Calculated properties

formula; symmetry; method; result
W3MnB3; Cmcm; DFT-r2SCAN; "volume magnetization μ0M 0.30 T; degree of spin polarisation at the Fermi energy -1 %"
KVCl4; I41/amd; r2SCAN+U+rVV10; "average volume of potassium atoms by Bader partitioning 20.5 Å3; average volume of vanadium atoms by Bader partitioning 11.1 Å3; average volume of chlorine atoms by Bader partitioning 36.7 Å3"
Sr6Bi3As; P21/c; r2SCAN+rVV10; "shortest Sr–As bond length 3.04 Å; shortest Sr–Bi bond length 3.25 Å"
Cu3Au4Ga2; C2/m; DFT-r2SCAN; density of states at the Fermi level 0.29 per eV per atom
SrInPuO6; P-31c; DFT-r2SCAN; "300 K effective density of valence-band states NV 3.1e+20 cm^-3; ΔE to next VB (same spin) 0.01 eV; absolute energy difference between the majority- and minority-spin VBMs 0.04 eV"
Ti8Nb2Rh; C2/m; DFT-r2SCAN; bulk elastic modulus 129 GPa
MgSc2HfN4; P2/m; DFT-r2SCAN; "calculated Eg^dir 0.15 eV; calculated Eg (with SOC) 0.15 eV"
Ca3Ni4In2; C2/m; DFT-r2SCAN; mean atomic volume 20.4 Å³ per atom
LaRhPtP; P4/nmm; DFT-r2SCAN; "bare intraband plasma frequency ħω_p 3.43 eV; lowest plasmon frequency 13.90 eV; opaque-surface solar absorptance α_sol 54 %; light transmittance τv of a 10 nm layer 35 %; spectral width of the indefinite-permittivity range 0.00 eV; interband ε2 averaged over 800–2500 nm 22"
BaSrCa2Pt; P4/mmm; DFT-r2SCAN; "real dielectric function ε1(633 nm) -6.2; imaginary permittivity ε″ at 633 nm 7.1"
Sc3Ni8Ga4; Fm-3m; DFT-r2SCAN; formation enthalpy -0.54 eV atom⁻¹
Ba2Pd2Zn15; R-3m; DFT-r2SCAN; "imaginary part of the interband dielectric function at 0.5 eV 145; imaginary part of the interband dielectric function at 0.75 eV 81; imaginary part of the interband dielectric function at 1 eV 55; imaginary part of the interband dielectric function at 1.25 eV 37; imaginary part of the interband dielectric function at 1.5 eV 26; imaginary part of the interband dielectric function at 2 eV 21"
ZnCrN2; Pna21; DFT-r2SCAN; "Vzz(Zn) -0.63 ×10²¹ V/m²; η of the EFG at Zn 0.42; Zn quadrupolar coupling magnitude 1.85 MHz; highest nuclear quadrupole resonance frequency of zinc 0.539 MHz; Vzz(Cr) 1.29 ×10²¹ V/m²; η of the EFG at Cr 0.66"
Sr2AgZn2; C2/m; DFT-r2SCAN; bulk elastic modulus 31 GPa
Tl2TiW3O12; C2; r2SCAN with spin–orbit coupling; r2SCAN gap with SOC 3.24 eV
Hf2MnZn6; P-3m1; DFT-r2SCAN; calculated Eg (with SOC) 0.00 eV